crystal  space group  method  result
CuGa2Ir3Mg3  P-62m, #189  r²SCAN  principal component of the electric field gradient at the magnesium site 0.37 ×10²¹ V/m²; asymmetry parameter of the electric field gradient at Mg 0.84; magnitude of e²qQ/h at the Mg site 1.76 MHz; highest NQR transition frequency for Mg 0.477 MHz; principal component of the electric field gradient at the copper site 6.55 ×10²¹ V/m²; asymmetry parameter of the electric field gradient at Cu 0.00
Br3InSn  R-3, #148  r2SCAN+rVV10  energy separation ΔE to the next valence band 0.62 eV
AlAu2Mg6  Immm, #71  r²SCAN  Bader volume averaged over Mg sites 8.5 Å^3; Bader volume averaged over Au sites 45.5 Å^3; Bader volume averaged over Al sites 43.9 Å^3
vanadocene (C10H10V)  -  r2SCAN+rVV10  effective electron mass in the b direction 3.0 m0; electron mass in a direction 20° away from the perpendicular to the b–c plane 4.6 m0; electron effective mass me* at 20° from c 28 m0